## freestanding (111)-oriented ZrO2 thin film 4 cation layers thick, cut from the ferroelectric orthorhombic Pca2_1 phase, polar axis along c, clean surfaces
LDA on r²SCAN+rVV10 geometries results
remark: not checked against measurements
E_rel of the parent crystal (reference: bulk monoclinic P21/c): 40.1 meV per cation
vacuum level on the side the polarization points toward minus that on the opposite side: -0.98 eV

## (111) slab in vacuum with 3 cation layers cleaved from bulk cubic HfO2 (space group P-43m), no adsorbates, symmetry imposed
HSE06 on r²SCAN+rVV10 geometries results
remark: not checked against measurements
E_rel of the parent crystal (reference: bulk monoclinic P21/c): 183.9 meV per cation

## freestanding (011)-oriented Hf0.5Zr0.5O2 thin film 8 cation layers thick, cut from the ferroelectric orthorhombic Pca2_1 phase, polar c axis, layer-by-layer Hf/Zr ordering, 5 adsorbed H2O per face per 37 Å² surface unit cell
LDA on r²SCAN+rVV10 geometries results
remark: not checked against measurements
E_rel of the parent crystal (reference: bulk monoclinic P21/c): 43.3 meV per cation